Simulation summary

Crystal  Symmetry  Case  Method  Remark  Result
α-quartz SiO2  P3_221, no. 154  Ir(Si), overall spin moment 1 μB when the defect charge is -2, 2 μB when it is -3, metastable arrangement when it is -2  HSE06  the spin is unsure; a lower electronic state was found; an unsure charge correction; such values missed their lab check  emission width at 0 K (hole capture at charge -3) 0.58 eV
β-Si3N4  -  Zn(Si), overall spin moment 1 μB when the defect charge is -1, 0 μB when it is -2  HISS  such values missed their lab check  emission width at 0 K (electron capture at charge -1) 0.67 eV; emission width at 0 K (hole capture at charge -2) 0.61 eV
4H-SiC  P63mc  F on C's site next to a vacancy of Si, on the hexagonal site of Si and the quasi-cubic site of C, net spin 2 μB at charge +1 and 1 μB at charge 0, in a metastable form at charge 0  DD-r2SCAN  such values missed their lab check  emission width at 0 K (electron capture at charge +1) 0.40 eV; emission width at 0 K (hole capture at charge 0) 0.38 eV
diamond cubic Si  -  (Ni(i)–S(Si)) defect complex, overall spin moment 0 μB when the defect charge is 0, 1 μB when it is -1, metastable arrangement when it is 0  HSE06  it has rearranged away from the named sites; such values missed their lab check  emission width at 0 K (electron capture at charge 0) 0.11 eV; emission width at 0 K (hole capture at charge -1) 0.11 eV
wurtzite GaN  P63mc  interstitial Co, net spin 3 μB at charge +2 and 2 μB at charge +1  HSE06  such values missed their lab check  emission width at 0 K (electron capture at charge +2) 0.42 eV
monoclinic HfO2  P21/c  Te on O's site, on the O site with 4 Hf neighbours at a mean 2.20 Å, net spin 1 μB at charge +5 and 0 μB at charge +4, in a metastable form at charge +5  HSE06  it has rearranged away from the named sites; one charge is never the lowest (negative U); an unsure charge correction; such values missed their lab check  emission width at 0 K (electron capture at charge +5) 0.50 eV
α-Al2O3  R-3c  interstitial C, net spin 0 μB at charge +4 and 1 μB at charge +3, in a metastable form at charge +4  DD-r2SCAN  the same atoms are lower as another defect; an unsure charge correction; such values missed their lab check  emission width at 0 K (electron capture at charge +4) 0.91 eV
zinc-blende SiGe  -  Tc(Si), ordered alloy, total magnetic moment 1 μB for q = 0 and 0 μB for q = -1  HSE06  such values missed their lab check  emission width at 0 K (electron capture at charge 0) 0.09 eV; emission width at 0 K (hole capture at charge -1) 0.09 eV